Calculated properties

Li₂BeTeBr₂ [No. 160] by DFT-HSE06 → calculated electronic band gap 4.00 eV
ScGeF₅ [No. 40] by r2SCAN+rVV10 → calculated direct gap E_g^dir 4.59 eV